Calculated properties

At the r2SCAN+rVV10 level, 1T-HfS2 monolayer, free-standing, with one top-side S point vacancy and one Au atom (binding site reached from above the sheet) shows a Bader partial charge of gold of -0.60 e and a minimum Au–Hf separation of 2.80 Å.
At the r2SCAN+rVV10 level, one Au atom on free-standing monolayer 1H-MoS2 with two S vacancies, one in each face and as close as they can be, at 2% biaxial tension (where it lands) shows a Bader partial charge of gold of -0.22 e, a m_Hirshfeld(Au) of 0.03 Bohr magnetons, a total spin moment of the cell of 1 Bohr magnetons and a minimum Au–Mo separation of 2.71 Å.
At the r²SCAN level, gold diffusion via vacancies in hafnium nitride (HfN) (space group Fm-3m, #225) (substituting for Hf, as a complex with a vacant Hf site) shows a Bader atomic charge of gold in the transition-state configuration of 0.01 e, a magnetic moment of Au at the transition state of 0.0 Bohr magnetons, a saddle-point relaxation volume of 8.4 Å3, a closest Au-N contact in the saddle-point configuration of 2.18 Å and a closest Au-Hf contact in the saddle-point configuration of 2.75 Å.
At the r2SCAN+rVV10 level, one Au atom on free-standing monolayer 1T-HfSe2 with two Se vacancies, one in each face and as close as they can be (where it lands) shows a Bader partial charge of gold of -0.69 e and a minimum Au–Hf separation of 2.78 Å.
At the r²SCAN level, gold in place of an nickel atom in amorphous Ni50Zr50 (averaged over sites) (remark: a learned potential made the glass) shows a Bader partial charge of gold of -1.86 e, a Bader region volume of the Au atom of 25.8 Å3, a magnetic moment of the gold atom, m(Au) of 0.0 Bohr magnetons and a first-neighbour distance of the Au atom of 2.65 Å.
According to r²SCAN, gold at an interstitial site in alpha-quartz silica (space group P3221, #154) (charge +1, atom: Au with 2 O at 2.07 Å, part of the defect) has a net Bader charge on Au in the ground state of 0.51 e.
At the r²SCAN level, Au migration by the vacancy mechanism in TaSi2 (space group P6222) (on Si's site, paired with a vacancy of Si) shows a Bader atomic charge of gold in the transition-state configuration of -1.10 e, a magnetic moment of Au at the transition state of 0.0 Bohr magnetons, a saddle-point relaxation volume of 7.4 Å3, a closest Au-Si contact in the saddle-point configuration of 2.57 Å and a closest Au-Ta contact in the saddle-point configuration of 2.70 Å.
According to r2SCAN+rVV10, one Au atom on a substrate-free 1H-MoSe2 single layer with an isolated Se vacancy in the upper atomic plane of Se (binding site reached from above the sheet) has a Bader partial charge of gold of -0.31 e, a m_Hirshfeld(Au) of 0.10 Bohr magnetons, a total spin moment of the cell of 1 Bohr magnetons and a minimum Au–Mo separation of 2.70 Å.
At the r²SCAN level, cleavage along a (111) plane doped with Au at Al sites in aluminum (Al) (space group Fm-3m, #225) (gold sheet concentration 3.63/nm², equivalent to 1 in every 4 primitive planar cells, neutral supercell, split at an interlayer distance of 2.30 Å and then relaxed, Au on the exposed face) shows a partial charge on gold from Bader analysis of -1.95 e, a nearest Au–Al separation of 2.777 Å and a z(Au) − z(topmost host atom) of -0.10 Å.
According to r²SCAN, interstitial gold diffusion in tungsten disilicide (WSi2) (space group I4/mmm, #139) has a gold Bader net charge in the minimum-energy state of -2.64 e, a magnetic moment of Au in the lowest-energy state of 0.0 Bohr magnetons, a defect relaxation volume in the ground state of 28.9 Å3, a d_min(Au-Si) in the lowest-energy configuration of 2.23 Å and a d_min(Au-W) in the lowest-energy configuration of 2.67 Å.
At the r2SCAN+rVV10 level, one Au atom on a free-standing InSe monolayer missing one Se atom from its upper face (adsorbed from below) shows a Bader partial charge of gold of -0.07 e, a m_Hirshfeld(Au) of 0.45 Bohr magnetons, a total spin moment of the cell of 1 Bohr magnetons and a minimum Au–Se separation of 2.75 Å.
At the r²SCAN level, cleavage along a (111) plane doped with Au at Cu sites in copper (Cu) (space group Fm-3m, #225) (1 Au per 4 primitive in-plane unit cells (planar density 4.52 × 10¹⁴ cm⁻²), electrically neutral cell, fracture plane between layers 2.06 Å apart, Au inside the crystal before fracture) shows a partial charge on gold from Bader analysis of -0.58 e, a nearest Au–Cu separation of 2.527 Å and a sheet-normal dilatation of 0.19 Å.
At the r2SCAN+rVV10 level, one Au atom on free-standing pristine hexagonal bilayer SiO2 (where it lands) shows a Bader partial charge of gold of 0.01 e, a m_Hirshfeld(Au) of 0.86 Bohr magnetons, a total spin moment of the cell of 1 Bohr magnetons, a minimum Au–O separation of 3.21 Å and a minimum Au–Si separation of 3.86 Å.
According to r2SCAN+rVV10, one Au atom on free-standing graphene with a six-atom hole (one ring) (where it lands) has a Bader partial charge of gold of 0.41 e, a m_Hirshfeld(Au) of 0.04 Bohr magnetons, a total spin moment of the cell of 1 Bohr magnetons and a minimum Au–C separation of 1.96 Å.
According to r2SCAN+rVV10, one Au atom on substrate-free monolayer 1H-WSe2 with an isolated O_Se point defect in the top Se sublayer (binding site reached from above the sheet) has a Bader partial charge of gold of -0.08 e, a m_Hirshfeld(Au) of 0.60 Bohr magnetons, a total spin moment of the cell of 1 Bohr magnetons and a minimum Au–Se separation of 2.72 Å.
According to r2SCAN+rVV10, one Au atom on suspended single-layer 1T-ZrS2 with a closest-spaced pair of V_S, one per face (at the site where it adsorbs) has a Bader partial charge of gold of -0.62 e, a m_Hirshfeld(Au) of 0.02 Bohr magnetons, a total spin moment of the cell of 1 Bohr magnetons and a minimum Au–Zr separation of 2.81 Å.